Formula & Space group & System & Functional & Remark & Residual resistivity [μΩ cm] & Residual resistivity per defect concentration [μΩ cm per % of sites] \\
\hline
cubic CoSi$_2$ & Fm$\bar{3}$m, cubic & random distribution of Cu on the Co sublattice, 5.8 per 100 lattice sites, or 17% of the Co sites, atoms at rest, averaged over directions & r2SCAN + Kubo-Greenwood on PBEsol geometries & the extrapolation to zero broadening is over 20% unsure & 8.5 & 1.5 \\
cubic Al$_2$La & Fd$\bar{3}$m, cubic & random distribution of La on the Al sublattice, 5.9 per 100 lattice sites, or 9% of the Al sites, atoms at rest, averaged over directions & r2SCAN + Kubo-Greenwood on PBEsol geometries & from only two cells & 144 & 24 \\